DFT results

We ran r2SCAN meta-GGA on intermetallic Sc₈In₂Ga [Immm] and found that its magnetic moment on the indium atom is -0.08 Bohr magnetons and its magnetic moment on the gallium atom is -0.04 Bohr magnetons.